crystal; space group; theory; bulk modulus B0 [GPa]
SrAuP; I-4m2; r²SCAN; 72
Sc2FeAl4Ge2; I4/mmm; r²SCAN; 102